Calculated properties

| formula | case | theory | remark | thermodynamic charge-state transition energy (+2/+1) measured from the valence band top of 4H-SiC [eV] | thermodynamic charge-state transition energy (+1/0) measured from the valence band top of 4H-SiC [eV] | thermodynamic charge-state transition energy (0/-1) measured from the valence band top of 4H-SiC [eV] | thermodynamic charge-state transition energy (-1/-2) measured from the valence band top of 4H-SiC [eV] |
|---|---|---|---|---|---|---|---|
| near-interface V_C for SiO₂ on polar-face 4H-SiC (model 3) | site bound to 4 Si in 4H-SiC, 6.4 Å from interface 1, where its (0001) silicon face meets SiO₂ | HISS | one site in one model; the same calculation in HSE06 missed its lab check | 1.86 | 1.97 | 3.11 | 3.30 |